| Compound | Space group | Case | Theory | Result |
|---|---|---|---|---|
| SnGe3Si2N8 | Pm | +0.8% uniaxial strain along [010] | DFT (PBEsol) | distance from N to its farthest first-shell neighbor 2.009 angstrom; mean lateral strain ε_lat -0.157 % |
| ordered Hf0.4Zr0.2Ti0.4N | Cm | -2.4% biaxial strain in the (010) plane | DFT (PBE) | distance from N to its farthest first-shell neighbor 2.253 angstrom; lattice strain perpendicular to the (010) planes 1.110 % |
| Ti2N2S | Cmc2_1 | at 8 GPa | DFT (PBEsol) | distance from N to its farthest first-shell neighbor 2.006 angstrom; ΔV/V -20.25 % |
| Ta3CN2 | Pmm2 | -2.4% uniaxial strain along [100] | DFT (PBEsol) | distance from N to its farthest first-shell neighbor 2.162 angstrom; mean lateral strain ε_lat 0.513 % |
| orthorhombic magnesium germanium nitride | Pna2_1 | -0.75% biaxial strain in the (001) plane | DFT (PBEsol) | distance from N to its farthest first-shell neighbor 2.100 angstrom; lattice strain perpendicular to the (001) planes 0.480 % |
| Y3Sc4GaN8 | Pmmm | -1% uniaxial strain along [100] | DFT (PBEsol) | distance from N to its farthest first-shell neighbor 2.383 angstrom; mean lateral strain ε_lat 0.218 % |
| Sb4N3F3 | C2/m | at 3 GPa | DFT (PBEsol) | distance from N to its farthest first-shell neighbor 2.986 angstrom; ΔV/V -5.274 % |
| Sr2CrN3 | P-1 | - | DFT (r2SCAN) | distance from N to its farthest first-shell neighbor 1.881 angstrom |